Benchmark for PdBr2 (Pnnm)

Formation energy. Calculations give -0.408 eV/atom with HSE06+D3, -0.371 eV/atom with r2SCAN+rVV10 and -0.406 eV/atom with r²SCAN. Experiment gives -104 kJ/mol, or -0.359 eV/atom (formation enthalpy, PdCl2 type).